First-principles data

Formula, Symmetry, System, Functional, Remark, Formation energy [eV/atom]
Hf2PtGa2, C2/m, -, SevenNet-l3i5 (machine-learned potential), -, -0.74
weberite-type calcium pyroantimonate, -, -, HSE06, -, -2.23
PtCd2Ag2, Cm, -, RPA@r²SCAN, -, -0.17
Pd7Cu2, P-31m, -, SevenNet-l3i5 (machine-learned potential), -, -0.06
InBiO2, R-3m, -, OFR2, doubtful: it includes the strain energy of another functional's geometry, -1.31
ordered OsOBr0.5Cl1.5, C2, -, r²SCAN+D3(BJ), -, -0.79
SrCaLaFe3O9, P3m1, -, vdW-DF-C09, doubtful: it includes the strain energy of another functional's geometry, -2.48
Ru2RhCoAl4, R3m, -, r²SCAN-L, doubtful: it includes the strain energy of another functional's geometry, -0.77
zinc metastannate, Pnc2, -, PBEsol, -, -1.55
Pd2Ge3, Pnma, -, r²SCAN-L, doubtful: it includes the strain energy of another functional's geometry, -0.22
Y2ScAu2, P4/mbm, -, PBEsol, -, -0.70
Ti4Fe2As3, Amm2, -, LDA, doubtful: it includes the strain energy of another functional's geometry, -0.79
ScPdCu4, F-43m, -, LDA, doubtful: it includes the strain energy of another functional's geometry, -0.35
ordered In0.5Ga0.5As0.5Sb0.5, P2221, -, PET-MAD-S 1.6 (machine-learned potential), -, -0.28
PuOF, P4/nmm, -, SevenNet-l3i5 (machine-learned potential), -, -3.48
LaCo2P2, P4/nmm, -, PBEsol, -, -1.06
Rh3In, Pmmn, -, PET-OMAD-S (machine-learned potential), -, -0.13
Ti2TaFe, P4/mmm, -, optB86b-vdW, doubtful: it includes the strain energy of another functional's geometry, -0.20
Sr2PdAuIn4, Amm2, -, BEEF-vdW, doubtful: it includes the strain energy of another functional's geometry, -0.52
ordered In0.5GaAl0.5S3, C2/c, -, r²SCAN+SOC, -, -0.90
TaMo4Se10, P1, "isolated sheet, number of layers: 1", r2SCAN, doubtful: it includes the strain energy of another functional's geometry, -0.76
ZnBi2F8, C2/m, -, PBEsol, -, -2.38
PtPdV6Ge4, Pm, -, HSE06, doubtful: it includes the strain energy of another functional's geometry, -0.39
Ti2MnIn, P4/mmm, -, MACE-MPA-0 (machine-learned potential), doubtful: it relaxed to a cell whose proportions differ from the given one's by over 8%, -0.24
YAgZrS4, Imma, -, MS0, doubtful: it includes the strain energy of another functional's geometry, -1.59
Nb3VAu2, Amm2, -, PET-OMat-S (machine-learned potential), -, -0.08
CdHg2S2Se, Cmc21, -, PET-MAD-S 1.6 (machine-learned potential), -, -0.42
SrOsO3, C2/m, -, MS-B86bl, doubtful: it includes the strain energy of another functional's geometry, -1.63
Hf2Ta3Si4, P21/c, -, r2SCAN, -, -0.80
Pd3Ni3Ag2AuIn6, R3, -, PBEsol, -, -0.24
CsK2OCl, P4/mbm, -, MACE-MPA-0+D3(BJ) (machine-learned potential), -, -1.57
Sr2Mg2Ag3AuZn2, C2, -, r2SCAN, doubtful: it includes the strain energy of another functional's geometry, -0.31